Computed values

Fe2CoAl (P4/nmm)
functional: PBEsol
ρel-ph (T = 300 K, lowest-resistivity direction): 10.01 μΩ·cm
mean spin polarisation of the phonon-limited current: 76 %
magnitude of the mean phonon-limited current spin polarization: 76 %
max. current spin polarization P_max over all directions (e–ph scattering only): 84 %

Fe4CoAl2 (I4/mmm)
functional: PBEsol
ρel-ph (T = 300 K, lowest-resistivity direction): 25.86 μΩ·cm
mean spin polarisation of the phonon-limited current: -21 %
magnitude of the mean phonon-limited current spin polarization: 21 %
max. current spin polarization P_max over all directions (e–ph scattering only): 29 %

La3ZnN (Pnma)
functional: PBEsol
ρel-ph (T = 300 K, lowest-resistivity direction): 149.17 μΩ·cm
electrical resistivity anisotropy ratio (max/min): 1.34
phonon-limited electrical resistivity at 77 K from the Ziman formula: 36.88 μΩ·cm
phonon-limited TCR at room temperature: 0.349 % per K
Drude scattering time τ at room temperature: 7.7 fs
PBEsol plasma energy: 1.90 eV

RhAs (Pnma)
functional: r2SCAN
ρel-ph (T = 300 K, lowest-resistivity direction): 40.69 μΩ·cm

Zr4AlN2 (Cmcm)
functional: r2SCAN
ρel-ph (T = 300 K, lowest-resistivity direction): 21.99 μΩ·cm

Dy2Rh3In (P-3m1)
functional: r2SCAN
ρel-ph (T = 300 K, lowest-resistivity direction): 16.89 μΩ·cm

Hf2B3 (Cmcm)
functional: PBEsol
ρel-ph (T = 300 K, lowest-resistivity direction): 12.10 μΩ·cm
electrical resistivity anisotropy ratio (max/min): 1.79
phonon-limited electrical resistivity at 77 K from the Ziman formula: 1.83 μΩ·cm
phonon-limited TCR at room temperature: 0.442 % per K
Drude scattering time τ at room temperature: 15.7 fs
PBEsol plasma energy: 4.28 eV

α-zirconium (P63/mmc), spin-orbit: if heavy
functional: r2SCAN
ρel-ph (T = 300 K, lowest-resistivity direction): 37.97 μΩ·cm
electrical resistivity anisotropy ratio (max/min): 1.17
phonon-limited resistivity at 77 K from the Ziman formula (r2SCAN, including any spin-orbit correction): 7.96 μΩ·cm
r2SCAN phonon-limited temperature coefficient of resistivity α at room temperature with any correction for spin-orbit coupling: 0.350 % per K
electron Drude lifetime τD at room temperature from r2SCAN, with spin–orbit correction if any: 7.0 fs
ħω_p (r2SCAN, incl. any SOC correction): 4.06 eV